rev-vdW-DF2 run on tungsten telluride WTe2, ultrathin sheet, bilayer, parallel stacking, Te over Te finished: EA = 3.83 eV
PBE+D3(BJ) run on hafnium selenide HfSe2, ultrathin sheet, bilayer, parallel stacking, Se over Se finished: EA = 5.05 eV
r²SCAN+rVV10 run on BiSbSeTe2, ultrathin sheet, two monolayers stacked with a 180° twist, tellurium above antimony (remark: doubtful) finished: EA = 4.36 eV
PBE+D3(BJ) run on bismuth sulfide Bi2S3, ultrathin sheet, bilayer, parallel stacking, S over S finished: EA = 5.27 eV
PW91 run on Al2SeS, ultrathin sheet (remark: doubtful) finished: EA = 4.03 eV
HSE06@PBE run on ZrSSe, sheet, two layers, turned 180°, S over Zr (remark: doubtful) finished: EA = 4.84 eV
PBE+D3(BJ) run on indium gallium telluride InGaTe2, ultrathin sheet, bilayer, parallel stacking, Te over Te (remark: doubtful) finished: EA = 3.95 eV
HSEsol run on cobalt bromide CoBr2, ultrathin sheet (remark: doubtful: the run may have ended in a false, metastable or unconverged electronic or spin state) finished: EA = 4.04 eV
PBE+D3(BJ) run on BiSbTe3, ultrathin sheet, two monolayers stacked with a 180° twist, tellurium above tellurium (remark: doubtful) finished: EA = 4.24 eV
r2SCAN run on lead selenide PbSe, ultrathin sheet, parallel-stacked bilayer, Pb on top of Se (remark: doubtful) finished: EA = 5.85 eV
PBE+D3(BJ) run on hafnium sulfide HfS2, ultrathin sheet, bilayer, parallel stacking, S over S finished: EA = 5.21 eV
HSE06 run on indium gallium sulfide InGaS2, ultrathin sheet, two monolayers stacked with a 180° twist, sulfur above gallium (remark: doubtful) finished: EA = 3.87 eV
PBE+rVV10L run on platinum selenide PtSe2, ultrathin sheet finished: EA = 4.36 eV
r²SCAN+rVV10 run on BiSbSTe2, ultrathin sheet, two monolayers stacked with a 180° twist, tellurium above tellurium (remark: doubtful) finished: EA = 5.52 eV
LDA run on Ga2SeS, ultrathin sheet, parallel-stacked bilayer, S on top of Se (remark: doubtful) finished: EA = 3.85 eV
LDA run on zirconium sulfide ZrS2, ultrathin sheet, two monolayers stacked with a 180° twist, sulfur above sulfur finished: EA = 5.92 eV
PBE+D3 run on cadmium bromide CdBr2, ultrathin sheet, parallel-stacked bilayer, Br on top of Cd finished: EA = 4.16 eV
HSEsol run on ScGe2SbS5, ultrathin sheet (remark: doubtful) finished: EA = 5.52 eV
LDA run on MoTe2, sheet, two layers, turned 180°, Te over a hollow finished: EA = 4.08 eV
PBE run on tungsten selenide WSe2, ultrathin sheet, two monolayers stacked with a 180° twist, selenium above selenium finished: EA = 3.49 eV
LDA run on indium telluride InTe, ultrathin sheet, two stacked monolayers, same orientation, tellurium over hollow sites (remark: doubtful) finished: EA = 4.02 eV
LDA run on GeSe, sheet, two layers, parallel, Ge over Ge (remark: doubtful) finished: EA = 4.75 eV
r²SCAN+D3(BJ) run on tin zinc telluride SnZnTe2, ultrathin sheet (remark: doubtful) finished: EA = 4.71 eV
r²SCAN+D3(BJ) run on indium sulfide InS, ultrathin sheet finished: EA = 4.41 eV
r2SCAN run on ZrSeTe, ultrathin sheet, bilayer, 180° twist, Te above a hollow site (remark: doubtful) finished: EA = 5.24 eV
HSE06@PBE run on Sb2SeTe2, sheet, two layers, parallel, Te over Te (remark: doubtful) finished: EA = 4.73 eV
r2SCAN run on BiSbSe3, ultrathin sheet, bilayer, parallel stacking, Se over Se (remark: doubtful) finished: EA = 4.96 eV
PW91 run on SnBiSbTe4, sheet, two layers, turned 180°, Te over Sb (remark: doubtful) finished: EA = 4.39 eV
PBE+D3(BJ) run on CdSc2Se4, sheet, two layers, parallel, Se over a deeper Se finished: EA = 4.14 eV
rev-vdW-DF2 run on Bi2SeTe2, ultrathin sheet, parallel-stacked bilayer, Te on top of Bi (remark: doubtful) finished: EA = 5.34 eV
PBE run on PbSb2Te4, ultrathin sheet, bilayer, parallel stacking, Te above subsurface Te finished: EA = 4.35 eV
SCAN run on tungsten sulfide WS2, ultrathin sheet, bilayer, parallel stacking, S over S finished: EA = 3.95 eV